- reaction SiCH3* + H* → CH4* + Si* on Si-terminated hexagonal MoSi2(10-11): harmonic transition-state theory on r2SCAN+rVV10//rev-vdW-DF2 (remark: the same calculation in rev-vdW-DF2 missed its lab check on barriers) base-10 logarithm of the per-site forward rate constant in s⁻¹ at 200 °C and unit coverages -11.0, base-10 logarithm of the per-site forward rate constant in s⁻¹ at 300 °C and unit coverages -6.8, base-10 logarithm of the per-site forward rate constant in s⁻¹ at 400 °C and unit coverages -3.8, log10 of the site-normalized backward rate constant in s⁻¹ at unit coverages, 300 °C -3.9
- surface reaction CH3CHC(O)CHCHCCH* + O* ⟶ CH2CHC(O)CHCHCCH* + OH* on the Mo(110) slab: harmonic transition-state theory on optB88-vdW//rev-vdW-DF2 (remark: the same calculation in rev-vdW-DF2 missed its lab check on barriers) base-10 logarithm of the per-site forward rate constant in s⁻¹ at 200 °C and unit coverages -1.7, base-10 logarithm of the per-site forward rate constant in s⁻¹ at 300 °C and unit coverages 0.8, base-10 logarithm of the per-site forward rate constant in s⁻¹ at 400 °C and unit coverages 2.5, log10 of the site-normalized backward rate constant in s⁻¹ at unit coverages, 300 °C 5.9
- the reaction Ir(CH2CHCH2)2(CH2CCH2)* → Ir(CH2CHCH2)2* + CH2CCH2* on Ir(111): harmonic transition-state theory on r2SCAN+rVV10//rev-vdW-DF2 (remark: the same calculation in rev-vdW-DF2 missed its lab check on barriers; only an estimate, as no saddle converged; further bonds break past the saddle) log10 k_fwd (s⁻¹) at 200 °C 12.9, log10 k_fwd (s⁻¹) at 300 °C 12.8, log10 k_fwd (s⁻¹) at 400 °C 12.8, log10 of the site-normalized backward rate constant in s⁻¹ at unit coverages, 300 °C 8.6
- the reaction SiHCH3* → CH3* + SiH* on Si-terminated PtSi(011) (axes b < a < c): harmonic transition-state theory on RPBE//rev-vdW-DF2 (remark: a stray imaginary mode, so a lower structure may lie near) log10 k_fwd (s⁻¹) at 200 °C 0.4, log10 k_fwd (s⁻¹) at 300 °C 2.6, log10 k_fwd (s⁻¹) at 400 °C 4.1, log10 of the site-normalized backward rate constant in s⁻¹ at unit coverages, 300 °C -1.1